DFT results

Ag₂AlBTeSe₃ (space group P1, No. 1); LDA (remark: doubtful: it includes the strain energy of another functional's geometry); excess enthalpy over a mechanical mixture of I4̄ Ag₂AlBSe₄ and I4̄ Ag₂AlBTe₄ 8.629 meV per atom